At the r2SCAN level, BaSn₂O₃ [#74] shows a 5p-projected electron count per Ba site in the occupied bands of 5.9, a normalized first moment of the occupied Ba 5p projected density of states about the VBM of -12.52 eV, a 5s-projected electron count per Sn site in the occupied bands of 1.4, a normalized first moment of the occupied Sn 5s projected density of states about the VBM of -5.26 eV, a 5p-projected electron count per Sn site in the occupied bands of 1.4 and a normalized first moment of the occupied Sn 5p projected density of states about the VBM of -3.38 eV.